Simulation summary

formula & symmetry & system & method & result \\
\hline
elpasolite Cs2NaUCl6 & - & - & DFT-HSE06 & maximum local spin moment 2.913 Bohr magnetons \\
Ti2MnPt2CuAl2 & P-4m2 & - & DFT-r2SCAN & a-axis lattice constant 4.279 Å; lattice parameter c 6.099 Å \\
CaIrPtSi2 & Cmme & Ru substituting for Ir, 1 in 6 & HISS & density of states N(E) averaged over approximately E_F ± 0.4 eV 0.287 states/eV per atom \\
MgNi6Ge6 & P6/mmm & (10-11) surface plane, 3.8 Å thick layer & DFT-PBEsol & WF 4.61 eV \\
AlIn3N4 & Amm2 & - & DFT-HSE06 & volume per atom 14.7 Å³ per atom \\
Zr5CoSb3 & P63/mcm & Ir substituting for Co, 1 in 4 & SevenNet-l3i5 (machine-learned potential) & ΔE_sub -0.74 eV \\
HfFeGe & I4/mmm & (001) surface, 19.7 Å film & BEEF-vdW & magnetic moment per atom 0.66 μ_B/atom \\
hexagonal nickel nitride & - & (11-20) surface plane, 6.8 Å thick layer & DFT-HSE06 & WF 4.65 eV \\
PdIn2 & I4/mcm & (100) surface plane, 9.8 Å thick layer & DFT-HSE06 & WF 3.91 eV \\
MgAl2GeO6 & C2/c & (100) surface plane, 7.9 Å thick layer & DFT-HSE06 & ionization energy 8.53 eV \\
GaAlAsSb & Pmc21 & - & DFT-HSE06 & computed band gap 0.88 eV \\
Rb2PdI6 & Fm-3m & K substituting for Rb, 1 in 8 & DFT-r2SCAN & ΔE_sub 0.22 eV \\